First-principles data

Formula	Symmetry	Functional	Remark	ΔE relative to P3221 [meV/atom]
β-HgS	F-43m, #216	PET-OMAD-S (machine-learned potential)	doubtful: it includes the strain energy of another functional's geometry	-1.92